First-principles data

[r²SCAN+rVV10] Cl₆NaNp (C2/m): Na-site Vzz = -0.36 ×10²¹ V/m², EFG asymmetry (Na) = 0.51, absolute value of eQV_zz/h at the sodium nucleus = 0.899 MHz, Na NQR frequency ν_NQR (highest line) = 0.469 MHz
[r²SCAN+U+rVV10] Br₈Mn₂SrTl (P3̄): volume magnetization μ0M = 0.26 T, degree of spin polarisation at the Fermi energy = 100 %
[DFT (r2SCAN)] CuHfNaSSe₂ (Cmcm): Cu–S nearest-neighbor distance = 2.31 angstrom, Cu–Se nearest-neighbor distance = 2.40 angstrom, Hf–S nearest-neighbor distance = 2.62 angstrom, Na–S nearest-neighbor distance = 2.97 angstrom
[r²SCAN shifted to the HSE06 gap] Cu₂O₂Ra (I4₁/amd): long-wavelength limit of the optical refractive index n∞ = 2.22, ε∞ = 4.91, 589 nm refractive index = 2.34, long-wavelength Δn = 0.028, birefringence at 589 nm = 0.043, threshold energy for direct absorption of 1 per micrometer = 2.85 eV